Calculated properties

* monoclinic AgKSb2S4 [C2]: MACE-MPA-0 (machine-learned potential) highest zone-centre vibration of the computed cell 318.9 cm⁻¹
* rhombohedral ordered In0.5Ga0.5Sb0.25P0.75 [R3m]: GGA-PBE highest zone-centre vibration of the computed cell 335.7 cm⁻¹
* orthorhombic ordered K0.5Rb0.5Mg2AsS [C222]: GGA-PBE highest zone-centre vibration of the computed cell 396.8 cm⁻¹, energy of mixing from RbMg2AsS and KMg2AsS in the I-4m2 structure 1.575 meV/atom
* chalcopyrite ZGP [I-42d]: GGA-PBEsol highest zone-centre vibration of the computed cell 389.8 cm⁻¹
* orthorhombic Pb8PtPd [C222]: EAM (force field) highest zone-centre vibration of the computed cell 115.9 cm⁻¹, energy of mixing from PtPb4 and PdPb4 in the Ccce structure 0.112 meV/atom
* Pb4SOSeTe [P2/m]: GGA-PBEsol highest zone-centre vibration of the computed cell 219.3 cm⁻¹
* ferroelectric LiTaO3 [R3c]: GGA-PBEsol highest zone-centre vibration of the computed cell 903.4 cm⁻¹
* zinc-blende CdTe [F-43m]: PET-OMAD-S (machine-learned potential) highest zone-centre vibration of the computed cell 148.1 cm⁻¹
* tetragonal ordered PbSe0.5S0.5 [P4/mmm]: SCAN highest zone-centre vibration of the computed cell 97.79 cm⁻¹, energy of mixing from PbS and PbSe in the Fm-3m structure 13.50 meV/atom
* tetragonal ordered Sc0.5Al0.5N [P4/mmm]: MACE-MPA-0 (machine-learned potential) highest zone-centre vibration of the computed cell 553.1 cm⁻¹, energy of mixing from ScN and AlN in the Fm-3m structure 198.2 meV/atom
* InAl3AsPSb2 [Pmm2]: r²SCAN highest zone-centre vibration of the computed cell 387.7 cm⁻¹, energy of mixing from InAl3As2Sb2 and InAl3P2Sb2 in the Pmm2 structure -0.075 meV/atom
* monoclinic Ge2BiSbTe2Se3 [Cm]: PET-MAD-S 1.6 (machine-learned potential) highest zone-centre vibration of the computed cell 195.8 cm⁻¹
* tetragonal ordered BaTe0.5Se0.5 [P4/mmm]: r²SCAN highest zone-centre vibration of the computed cell 121.3 cm⁻¹, energy of mixing from BaTe and BaSe in the Fm-3m structure 37.40 meV/atom
* cubic ordered Sc0.75Al0.25N [Pm-3m]: SevenNet-0 (machine-learned potential) highest zone-centre vibration of the computed cell 518.3 cm⁻¹, energy of mixing from ScN and AlN in the Fm-3m structure 87.56 meV/atom
* Mg2SiGeO6 [Cm]: rigid-ion Morse (force field) highest zone-centre vibration of the computed cell 944.9 cm⁻¹
* tetragonal MgSrSe2 [P4/mmm]: GGA-PBEsol highest zone-centre vibration of the computed cell 207.5 cm⁻¹
* Y3Lu2AlO9 [P31m]: MACE-MPA-0 (machine-learned potential) highest zone-centre vibration of the computed cell 682.6 cm⁻¹
* SnSi2O6 [C2]: GGA-PBEsol highest zone-centre vibration of the computed cell 1059 cm⁻¹
* SnGe3Se4 [Pm-3m]: MACE-MPA-0 (machine-learned potential) highest zone-centre vibration of the computed cell 124.8 cm⁻¹
* tetragonal potassium hydrogen fluoride [I4/mcm]: DFT-LDA highest zone-centre vibration of the computed cell 1752 cm⁻¹
* hexagonal SrBaH3NSe6 [P-62c]: PET-MAD-S 1.6+D3(BJ) (machine-learned potential) highest zone-centre vibration of the computed cell 2378 cm⁻¹
* zinc-blende SiGe [F-43m]: GGA-PBE highest zone-centre vibration of the computed cell 400.4 cm⁻¹
* cubic PbSn3S4 [Pm-3m]: GGA-PBEsol highest zone-centre vibration of the computed cell 154.8 cm⁻¹
* Pd2Au3CuSbSi3 [Pm]: PET-OMat-S (machine-learned potential) highest zone-centre vibration of the computed cell 369.3 cm⁻¹
* trigonal ordered Sn0.25Ge0.75 [P3m1]: PET-OMat-S (machine-learned potential) highest zone-centre vibration of the computed cell 250.3 cm⁻¹
* tetragonal ordered InSb0.25As0.5P0.25 [P-42m]: GGA-PBEsol highest zone-centre vibration of the computed cell 283.2 cm⁻¹, energy of mixing from In4As3P and In4Sb3P in the P-43m structure 12.99 meV/atom
* orthorhombic BiScO2Se [Cmcm]: SevenNet-0 (machine-learned potential) highest zone-centre vibration of the computed cell 563.1 cm⁻¹
* rhombohedral strontium titanium oxide [R3m]: SevenNet-0+D3(BJ) (machine-learned potential) highest zone-centre vibration of the computed cell 817.2 cm⁻¹
* tetragonal AlIn2P2As [I-4m2]: GGA-PBEsol highest zone-centre vibration of the computed cell 394.6 cm⁻¹
* orthorhombic ordered Hf0.5Ti0.5GeO4 [Immm]: PET-MAD-S 1.6 (machine-learned potential) highest zone-centre vibration of the computed cell 839.4 cm⁻¹, energy of mixing from TiGeO4 and HfGeO4 in the Cmmm structure 5.677 meV/atom
* orthorhombic ordered Sn0.5Si0.5 [Cmc2_1]: DFT-LDA highest zone-centre vibration of the computed cell 356.2 cm⁻¹
* cubic ordered Na0.25Li0.75H [Pm-3m]: GGA-PBEsol highest zone-centre vibration of the computed cell 1143 cm⁻¹, energy of mixing from LiH and NaH in the Fm-3m structure 57.98 meV/atom